{"formula": "HfO2", "sg": "Pca21", "case": "Y on Hf's site next to interstitial H", "xc": "HSE", "E_bind for Y_Hf⁰ + Hᵢ¹⁺ -> (Y_Hf-Hᵢ)¹⁺ (energy released on pairing) [eV]": 0.13, "E_bind for Y_Hf¹⁻ + Hᵢ¹⁺ -> (Y_Hf-Hᵢ)⁰ (energy released on pairing) [eV]": 0.26, "E_bind for Y_Hf¹⁻ + Hᵢ¹⁻ -> (Y_Hf-Hᵢ)²⁻ (energy released on pairing) [eV]": 0.22}